Computed values

crystal  symmetry  method  calculated electronic band gap [eV]
Lu8CNO6  Fm-3m  DFT-r2SCAN  0.00